DFT results

[r2SCAN ΔSCF on r2SCAN+rVV10 geometries] dimerized Si(100) (2×1) fully covered by OH/H pairs, one per dimer, with the OH groups in line along one side of the row, C atom (in C2H4O2; bonded to 3 H and C) of reacted acetic acid (inserted into a surface Si-Si bond), surface coverage 0.85 nm⁻² (remark: other products may be lower): C 1s binding energy (referenced to the vacuum level of the adsorbate-free surface, calibrated to one measured line) = 289.59 eV
[DFT (LDA)] P21/c ZrO₂ with 6.25% of the cations replaced by Er, charge-balanced by O vacancies at 1.56% site concentration, in-plane cell vectors of the polar phase's (001) plane scaled by 0% biaxial strain, own orientation of lowest energy, one special quasi-random Zr₃₀Er₂O₆₃ cell (remark: not checked against measurements): shortest edge length of the pseudo-cubic unit cell = 5.030 Å, median of the three pseudocubic lattice parameters = 5.219 Å, long-axis lattice parameter of the pseudocubic cell = 5.263 Å
[ωB97M-V//r2SCAN+rVV10 with a CCSD(T) cluster correction] Si(001) surface with a 2×1 surface unit cell and Cl termination, reaction P(SiH3)3(g) + Cl* → P(SiH3)2* + SiH3Cl(g) (exchange with a surface group; the two bonds swap partners) at a surface Ge atom next to Si, 2.36 nm² surface cell (remark: not checked against measurements; includes a rearrangement after desorption): energy cost of desorbing the gaseous product from the surface = -0.14 eV
[PBEsol ΔSCF on r2SCAN geometries] w-aluminum nitride, complex formed by a B dopant on an Al site and a Si dopant on an Al site, charge +1, atom: N with 1 Si at 1.72 Å and 2 Al at 1.88 to 1.89 Å, 1.7 Å from the defect (remark: such values missed their lab check): binding-energy shift of the N 1s photoemission peak from its position in the defect-free material = 0.12 eV
[optB88-vdW//rev-vdW-DF2] the reaction CH3CNC* + O* → CH2CNC* + OH* on Ru(0001) (remark: not checked against measurements): reaction energy with each species adsorbed separately = 0.53 eV
[HSE06 on r2SCAN+rVV10 geometries] untwisted (0°) bilayer of SnSe₂ atop GaSe with the bottom-to-top stacking sequence AbbA CaB, stacking sequence read from the bottom up, capital letters denote anions, lattice-matched by strain (remark: not checked against measurements): highest valence-band energy minus the top-side vacuum energy, at 0.21 of the way from the Γ point to the K point = -6.166 eV, VBM weight on layer 1 from the bottom = 87 %, VBM weight on layer 2 from the bottom = 13 %, E_CBM at M w.r.t. the vacuum above the top surface = -5.050 eV, wavefunction weight on layer 1 from the bottom at the conduction band edge Ec = 1 %, wavefunction weight on layer 2 from the bottom at the conduction band edge Ec = 99 %
[optB88-vdW//rev-vdW-DF2] RuSi (ruthenium monosilicide) (Pm-3m, cubic), (210) surface plane, outer planes as cut: Ru/Si/Ru/Si at depths of 0.0/0.7/1.3/2.0 Å (remark: not checked against measurements): surface energy (at mid-range chemical potentials) = 2.24 J m⁻²
[transition-state theory on optB88-vdW//r2SCAN+rVV10] amorphous Si₃N₄ substrate (NH₂ density 4.3/nm², NH density 4.3/nm²) after HF-eliminating chemisorption of the MoOF₄ precursor on N-H* to give N-MoOF₃*, reaction MoOF3* + H2 → MoHOF2* + HF, at a gas pressure of 10 Pa, in a 1.16 nm² simulation cell (remark: not checked against measurements; an unconfirmed saddle; its edge-sharing tetrahedra may be unusually reactive; one patch of a glass that a learned potential made; the slab has a lower form; with estimated vibrations): Arrhenius activation energy of the reaction from the adsorbed state at 250 °C = 1.60 eV, log10(k/s⁻¹) from the adsorbed state at 250 °C = -3.5, log10(k_−1/s⁻¹) for the reverse step at 250 °C = 7.6, log10 of the reactive uptake coefficient at 250 °C = -16.4
[r2SCAN+rVV10] S/Cu(110) with 2.8 S atoms nm⁻² adsorbed on the originally clean surface, 0.72 nm² surface cell: mean Bader charge of added S bonded to 5 Cu = -0.75 e, d(S-Cu), mean for added S bonded to 5 Cu = 2.356 Å
[r2SCAN+rVV10] clean Si(001)-(2×1) surface with Sb as the topmost atomic layer, neutral As atom on Si's site, 2.36 nm² surface cell (remark: this method missed its lab check): segregation energy to the 2nd atomic layer from the 9th (negative = energetically favored) = -0.04 eV, segregation energy from layer 9 to layer 3 (between dimer rows), negative if favorable = 0.13 eV, ΔE_seg (L9 → L4, trough site between dimer rows), <0 favourable = 0.08 eV, segregation energy from layer 9 to layer 4 (beneath a dimer row), negative if favorable = 0.00 eV, segregation energy from the ninth to the sixth atomic layer, negative if favourable = -0.01 eV
[harmonic transition-state theory on r2SCAN+rVV10//rev-vdW-DF2] cleavage of fluorine from surface-bound SiF₂I, with SiFI and F both staying adsorbed, on NiSi₂(111) terminated by silicon (remark: the same calculation in rev-vdW-DF2 missed its lab check on barriers): log10 of the forward rate constant in s⁻¹ at 200 °C = 1.4, log10 of the forward rate constant in s⁻¹ at 300 °C = 3.4, log10 of the forward rate constant in s⁻¹ at 400 °C = 4.7, log10(k_rev/s⁻¹) at 300 °C, per site at unit coverages = 5.2
[DFT-r2SCAN] interstitial N at the coincidence interface of tetragonal MoSi2(110) with bcc Ta(110), area per solute 1.06 nm², surface cell ratio 3:7, relative rotation 24.7°, residual Ta strain 1.4% / -3.1% (remark: not checked against measurements; an idealized interface, with no sites tried inside the Ta): segregation energy of the most favorable segregation site, with respect to an interstitial site in bulk MoSi₂ (negative for binding) = -5.39 eV
[optB88-vdW//rev-vdW-DF2] CHC/RhSi(011) (MnP-type, Si-terminated, axes b < a < c) (remark: the same calculation in rev-vdW-DF2 missed its lab check): formation energy w.r.t. CH₄(g) + H₂(g) = 3.35 eV
[ωB97M-V//ωB97X-D3(BJ)] gas-phase dissociation ZnH(NEtMe)⁺ → Zn(NEtMe)⁺ + H (remark: not checked against measurements): energy change on dissociation at 0 K = 3.28 eV
[B2GP-PLYP-D3(BJ)//ωB97X-D3(BJ)] gas-phase dissociative ionization e⁻ + Mg(OMe)2 → Mg(OMe)⁺ + OCH3 + 2 e⁻ (remark: not checked against measurements): thermochemical threshold at 0 K = 11.43 eV
[optB88-vdW//rev-vdW-DF2] SiCl₂I₂ on the mixed cobalt/silicon-terminated CoSi (100) surface (remark: the same calculation in rev-vdW-DF2 missed its lab check; an adsorbed state has a lower form, perhaps behind a barrier): adsorption energy E_ads (negative = bound) = -1.49 eV, formation energy (gas-phase reference states: HCl, SiH₄, HI, H₂) = -4.44 eV
[LAK on r2SCAN geometries] a-In-Ga-O (cation ratio In:Ga = 1:5), Ga atom (bonded to 4 O; to 5 O without the defect; 2.35 Å from the defect) at an O vacancy (charge 0; the missing O was bonded to 4 Ga; nearest metals Ga at 1.3 Å, Ga at 1.6 Å, Ga at 2.3 Å, Ga at 2.3 Å and Ga at 3.4 Å) (remark: such values missed their lab check; a learned potential made the glass; the sign means little, as η is near 1): gallium-71 quadrupolar coupling C_Q = -13.4 MHz
[rev-vdW-DF2] CH3C(O)NCH adsorbed on Rh(111) (remark: some starts fell apart, so it may be short-lived): adsorbate net charge from Bader charge analysis = -0.48 e, adsorption-induced work function shift Δφ for a surface area of 1.01 nm² per adsorbate = -1.10 eV, harmonic ν_max of the adsorbate = 3069 1/cm
[LAK on r2SCAN geometries] amorphous In-Ga-Zn oxide (In:Ga:Zn = 4:1:1), O atom (bonded to 2 In, 1 Ga and 1 Zn; 3.59 Å from the defect) at interstitial H (charge +1; as a hydroxyl; nearest metals Ga at 2.4 Å, In at 2.6 Å, In at 2.6 Å, In at 2.9 Å and Ga at 3.2 Å) (remark: such values missed their lab check; a learned potential made the glass): C_Q(¹⁷O) = 1.65 MHz
[rev-vdW-DF2] surface reaction SiCl₂N(CH₃)₂_ads → N(CH₃)₂_ads + SiCl₂_ads on NbSi₂(10-12), Si termination (remark: not checked against measurements): reaction energy with each species adsorbed separately = 0.18 eV
[transition-state theory on ωB97M-V//r2SCAN+rVV10] a-SiO₂ slab with 4.1 surface OH per nm², reaction Mo(cht)(CO)3 → Mo(cht)(CO)2* + CO (Mo(cht)(CO)3 = tricarbonyl(cycloheptatriene)molybdenum) at a full inhibitor layer of butylphosphonic acid (bound by BuPO3H2 + OH* → PC4H10O3* + H2O; 3.4 per nm²), less one molecule per cell,, at a gas pressure of 10 Pa, in a 1.45 nm² simulation cell (remark: not checked against measurements; a spectator ligand has slipped on or left its metal; from a constrained structure, not a true saddle; one patch of a glass that a learned potential made; the slab has a lower form; with estimated vibrations): log10 of the site-normalised net rate (s⁻¹) at 150 °C, parallel reactions not considered = -16.2, log10 of the site-normalised net rate (s⁻¹) at 250 °C, parallel reactions not considered = -13.4, log10 of the site-normalised net rate (s⁻¹) at 350 °C, parallel reactions not considered = -11.4
[LDA on r2SCAN+rVV10 geometries] P4mm PbTiO₃(001) slab between two SrO-terminated SrRuO₃(001) electrodes held at the same potential, film: 17 cation layers, termination: TiO₂, electrodes: SrRuO₃ (cubic perovskite) strained to the film, model: abrupt single-domain (remark: not checked against measurements; sensitive to spin; carriers spilled into the film in r2SCAN+rVV10, so barriers and fields reflect a pinned band edge, not the interface): internal electric field along the film normal (positive along the polarization) = -3.9 MV/cm
[DFT-PBEsol] polar orthorhombic HfO₂ (space group 29) with cation-site Sr at 3.12% and compensating O vacancies on 1.56% of the O sublattice, (111) epitaxial film, biaxial strain of -3%, alloy modelled by one Hf₃₁SrO₆₃ SQS, spatially uniform switching by oxygen transit through the metal planes, via Pbcm (remark: not checked against measurements): barrier height for polarization switching = 131.3 meV per formula unit, E_reversed − E_initial (dopants fixed in place) = -2.3 meV per formula unit, half of the polarisation reversal 2P_s along the c-axis = 63.4 μC/cm²
[DFT-r2SCAN] Pt2CdZn (P4/mmm), r2SCAN structure: ρλ along the a axis at constant λ = 12.9 ×10⁻¹⁶ Ω m², c-axis ρ₀λ figure of merit in the constant-mean-free-path approximation = 9.69 ×10⁻¹⁶ Ω m², ρλ product (constant mean free path, from the direction-averaged conductivity) = 11.6 ×10⁻¹⁶ Ω m²
[RPBE on rescaled r2SCAN geometries] Mo (molybdenum) (Im-3m, cubic), free-standing [100] NW (diameter 0.75 nm), 9 atoms per period (remark: functionals differ widely on its moments): DOS at EF = 1.50 states/(eV atom)
[optB86b-vdW on r2SCAN geometries] Ti₂AlN (P6₃/mmc, hexagonal), Ru dopant on a N site (remark: not checked against measurements): dissolution energy of Ru with bulk Ru and N₂ as reference states = 8.01 eV
[RPBE] in-plane diffusion of Cu in the Σ = 7 (321)[-111] symmetric tilt grain boundary of Au (fcc) (remark: the same calculation in r2SCAN missed its lab check): substitutional Cu energy relative to the most stable Cu site there = 0.00 eV, relative energy of the substitutional Cu–vacancy pair on Au sites, referenced to the most stable Cu state there = 0.24 eV, E(Cu interstitial or interstitialcy) − E(most stable Cu state there) = 0.08 eV
[CCSD(T)//ωB97X-D3(BJ)] gas-phase SiFBr₂I fragmenting into SiFBrI and atomic bromine (remark: not checked against measurements): ΔE_diss(0 K) = 3.85 eV
[r2SCAN + a Boltzmann size-effect model] SrNi₂Ge (P6₃/mmc, hexagonal), (10-10) single crystal, transport along [-12-10], fully diffuse surface scattering (p = 0) (remark: not checked against measurements; its bulk resistivity comes from a calculation that missed its lab check): thin-film resistivity at 295 K and 5 nm thickness = 16.3 μΩ·cm, thin-film resistivity at 295 K and 10 nm thickness = 12.0 μΩ·cm, thin-film resistivity at 295 K and 20 nm thickness = 9.79 μΩ·cm
[DFT-HSE06] monoclinic hafnium oxide, Li interstitial, charge 0, spin 1/2, about C1 symmetry, nucleus: Hf with 7 O at 2.05 to 2.23 Å, 3.3 Å from the atom with the most spin (remark: this charge is never the stable one): net unpaired spin inside the atomic Voronoi polyhedron = 0.031 electrons, atomic s spin population ρs (PAW sphere) = 0.001 electrons, d-orbital spin population in the atom's PAW sphere = 0.030 electrons
[RPBE] Co (Fm-3m), ferromagnetic: net spin moment = 1.71 Bohr magnetons per atom [lab value: saturation moment per atom = 1.7 μB (fcc, bulk phase value)]
[PBEsol ΔSCF on r2SCAN geometries] TiN(111)/o-Hf₀.₅Zr₀.₅O₂/TiN(111) heterostructure with extra O at an areal density of 5.6 nm⁻², added C atom (bonded to 3 Ti at 2.08 to 2.21 Å and 2 Hf at 2.12 to 2.24 Å; 1.4 Å outside the electrode's outer plane that the polarization points towards) at interstitial C (1.4 Å outside the electrode's outer plane that the polarization points towards) in a stack (remark: atoms' shifts narrowly missed their lab check; one small model of the interface; the oxide has a head-to-head domain wall; includes a wider rearrangement of the stack; the oxide's binding energies are probably too high): C 1s BE (vs. EF, calibrated to one measured line) = 282.45 eV